{"formula": "GeC", "sg": "P3m1, trigonal", "case": "under 2 GPa", "xc": "r2SCAN meta-GGA", "electron effective mass [m_0]": 0.45}
{"formula": "ordered TiSe1.5Te0.5", "sg": "P-6m2, hexagonal", "xc": "r²SCAN+rVV10", "mean density of states in a window of roughly ±0.4 eV centred on EF [states/eV per atom]": 0.548}
{"formula": "AsAlNSb", "sg": "P3m1", "xc": "PET-OMat-S (machine-learned potential)", "remark": "without LO-TO splitting", "highest phonon wavenumber at q = 0 (without LO–TO splitting) [1/cm]": 623}
{"formula": "monoclinic WO3", "sg": "P2_1/c, monoclinic", "case": "shear strain of +3% between the [010] and [001] directions", "xc": "r2SCAN meta-GGA", "computed band gap [eV]": 2.0, "experiment": "WO3 (P21/c): band gap = 2.8 eV (n-type)"}
{"formula": "InSrBa2O", "sg": "P4/mmm, tetragonal", "xc": "HSE06 hybrid DFT", "remark": "without LO-TO splitting", "highest phonon wavenumber at q = 0 (without LO–TO splitting) [1/cm]": 233}
{"formula": "ZrGe3O8", "sg": "C2/m, monoclinic", "xc": "WC", "remark": "doubtful: it includes the strain energy of another functional's geometry", "E_f [eV per atom]": -2.1}
{"formula": "CoGaF6", "sg": "R-3, rhombohedral", "xc": "r2SCAN meta-GGA", "atomic volume [Å³ per atom]": 12}
{"formula": "Ga2Ni2Sr", "sg": "I4/mmm, tetragonal", "case": "keeping the SrNi2Si2 lattice", "xc": "GGA-PBEsol", "computed band gap [eV]": 0.0}
{"formula": "Hg3SbI3", "sg": "Pm, monoclinic", "xc": "mBJ", "electron effective mass [m_0]": 0.12}
{"formula": "scheelite-type MoCaO4", "sg": "I4_1/a, tetragonal", "case": "shear strain of +4.5% between the [110] and [001] directions", "xc": "r2SCAN meta-GGA", "remark": "doubtful", "harmonic mean of the directional hole effective masses [m_0]": 2.171}
{"formula": "SnCs2ClBr5", "sg": "I4mm, tetragonal", "xc": "r²SCAN+rVV10", "atomic volume [Å³ per atom]": 34}
{"formula": "Cr3Pb2As2O2", "sg": "I-4m2, tetragonal", "case": "ε_biax = -1% in the (001) plane", "xc": "GGA-PBEsol", "lattice parameter a [Å]": 3.876, "lattice constant c [Å]": 19.73, "density [g/cm^3]": 8.430, "average distance from each atom to its closest neighbor [Å]": 2.321, "distance from lead to the closest atom in its first coordination shell [Å]": 2.609, "maximum first-shell Pb–neighbour separation r_max [Å]": 2.799}